Simulation summary

Formula, Symmetry, Functional, Remark, Heat of formation [eV per atom]
Sr2ScNbO6, P4/mcc, HSE06, -, -3.27
SrYAuSe3, Cmcm, HSE06, doubtful: it includes the strain energy of another functional's geometry, -1.66
Ni2Nb2Si3Ge, P4mm, RPA@r2SCAN, -, -0.12
Co3RuPtNi3, Fmmm, r2SCAN, -, 0.00
HfNb3C2P2, P3m1, MACE-MPA-0 (machine-learned potential), -, -0.89
Sc2CoCGe, C2/m, SevenNet-l3i5 (machine-learned potential), doubtful: it relaxed to a cell whose proportions differ from the given one's by over 8%, -0.56
ZnGeO3 ilmenite, -, r2SCAN, -, -1.79
BaMgO2, P4/mmm, r2SCAN, -, -2.19